{"compound": "Ru (ruthenium)", "space_group": "P63/mmc", "system": "free-standing 0.64 nm diameter [0001] nanowire, 10 atoms/cell, 300 K, I ∥ wire axis", "method": "PBEsol on rescaled r2SCAN geometries", "remark": "not checked against measurements", "ballistic conductance [G₀]": 4.63, "conductance per unit cross-section in the ballistic limit [×10¹⁵ S/m²]": 1.14, "ballistic conductance per unit area relative to bulk": 0.675, "σ/σ_bulk in the constant relaxation time approximation with τ = τ_bulk": 0.178, "majority-spin fraction of the ballistic conductance [%]": 54}
{"compound": "Ir", "space_group": "Fm-3m", "system": "free-standing 1.22 nm diameter [111] nanowire, 55 atoms per repeat, 300 K, current along the wire", "method": "RPBE on rescaled r2SCAN geometries", "remark": "not checked against measurements", "ballistic conductance [G₀]": 10.1, "conductance per unit cross-section in the ballistic limit [×10¹⁵ S/m²]": 0.655, "ballistic conductance per unit area relative to bulk": 0.349, "σ/σ_bulk in the constant relaxation time approximation with τ = τ_bulk": 0.0990}